Simulation summary

| formula | space group | case | theory | elastic strain energy [meV atom⁻¹] | uniaxial stress σ (positive in tension) [GPa] |
|---|---|---|---|---|---|
| Cl6 In1 Na2 Sc1 | R3 | uniaxially strained by +2.25% along [1-100] | MACE-MPA-0 (machine-learned potential) | 0.639 | 0.318 |